Computed values

We ran DFT (PBEsol) on La3GeN3O2 (Fmm2) and found that its average electron effective mass is 0.81 m₀. We ran HSE06 hybrid DFT on ordered Hf0.5Ti0.5O2 (P-4m2) (at 9 gigapascals) and found that its calculated energy band gap is 3.95 eV. Experiment gives Hf0.5Ti0.5O2 (orthorhombic, Pbcn) an optical gap of 3.42 eV (film, as deposited, indirect allowed transition, XPS Hf:Ti 0.48:0.52, optical absorption). When VHI (P6_3/mmc) (at 4 gigapascals) is calculated with DFT (PBE), the volumetric change is -8.765 %. We ran DFT (PBEsol) on Ni2RhAl3 (P4/mmm) (on the lattice of Ir2RhAl3) and found that its DOS near E_F (about ±0.2 eV) is 0.438 states/eV per atom. We ran DFT (PBEsol) on GeSi2N4 (Pm) (at 4.5 gigapascals) and found that its a-axis lattice constant is 7.701 Å, its b lattice parameter is 2.950 Å, its c is 7.715 Å, its D_calc is 4.034 g/cm3, its mean nearest-neighbour distance is 1.744 Å and its smallest first-neighbour distance of silicon is 1.713 Å. When AuCr2GaO4 (C2/m) is calculated with DFT (PBEsol) (remark: not the ground state; without LO-TO splitting), the maximum zone-center phonon frequency (no LO-TO splitting) is 570 1/cm. When orthorhombic perovskite LaCrO3 is calculated with DFT (PBE) (remark: not the ground state), the lowest optical phonon frequency at Γ (imaginary shown as negative) is 82.79 1/cm. We ran HSE06 hybrid DFT on ordered AlAs0.5Sb0.5 (P-4m2) ([100] axis strained uniaxially by -2%) and found that its calculated minimum direct energy gap is 1.288 eV.